DFT results

- α-cristobalite SiO2(101) with 4.9 single silanols per nm², band of the symmetric N-C stretch of CH3 bonded to N (3 modes per cell) at the reacting site after the step La-O-H* + Hf(NMe2)4 → La-O-Hf(NMe2)3* + HNMe2 (earlier: LaCp3 binds at O-H and loses Cp as CpH, then H2O replaces the grafted group's Cp with OH, releasing CpH (twice)), 1.6 nm² cell: r2SCAN+rVV10 (remark: such values missed their lab check in r2SCAN+rVV10; other bonds also changed, which the equation doesn't show; the product may have lower forms) ω_harm (lowest mode of the band) 946 cm⁻¹, harmonic frequency ω of the band's highest-frequency mode 981 cm⁻¹
- Br₂ adsorbed at the bare (-111) face of monoclinic HfO₂, molecular adsorption, coverage 0.76 nm⁻²: r2SCAN+rVV10 (remark: at best metastable, as a reacted form is lower in r2SCAN+rVV10) net Bader charge of the adsorbate -0.08 e, vacuum level shift ΔE_vac due to adsorption -0.16 eV